| Formula | System | Theory | Result |
|---|---|---|---|
| reactant complex (RC) for the insertion reaction SnCl2 + SiCl2 → Sn(SiCl3)Cl in the gas phase | in the singlet electronic state | ωB97X-D3(BJ) | Sn-Cl bond length (bond that breaks during the reaction) 2.61 Å; Sn-Cl MBO (bond broken on reaction) 0.49; Sn-Si internuclear distance for the bond formed in going from reactants to products 3.42 Å; Mayer bond order of the Sn–Si bond formed in the reaction 0.02; Si-Cl internuclear distance for the bond formed in going from reactants to products 2.30 Å; Mayer bond order of the Si–Cl bond formed in the reaction 0.72 |
| ligand redistribution SnHCl3(g) + AlH3(g) → SnH2Cl2(g) + AlH2Cl(g) | - | ωB97X-D3(BJ) | bond length r(Sn–Cl) (reactant 1, reacting bond) 2.29 Å; Sn-Cl Mayer BO (reacting bond, reactant 1) 1.01; Sn partial charge in the first reactant (Hirshfeld scheme) 0.55 e; d(Al–H) of the reacting bond in the second reactant 1.59 Å; Mayer bond order of the reacting Al-H bond in the second reactant 0.95; Hirshfeld partial charge on the Al atom of the second reactant 0.49 e |
| the transition state of the gas-phase protolysis SnCl2I2 + HI → SnClI3 + HCl | singlet path | ωB97X-D3(BJ) | d(Sn–Cl) of the breaking bond 2.51 Å; Sn-Cl Mayer bond order (breaking bond) 0.64; d(H–I) of the breaking bond 1.90 Å; H-I Mayer bond order (breaking bond) 0.47; interatomic distance R(Sn-I) of the incipient bond 2.95 Å; Mayer bond order (MBO) of the Sn–I bond being formed 0.61 |